DFT results

r2SCAN+rVV10 run on bare Mo(110) surface, band of the Zn-C stretch of CH2 bonded to C and Zn (one mode per cell) at the reacting site after the step ZnEt2 → ZnEt* + Et*, 1.1 nm² cell (remark: the product may have lower forms) finished: average interatomic distance in the bonds that stretch = 1.969 Å, Cartesian interatomic force constant along the bond = 8.9 eV/Å²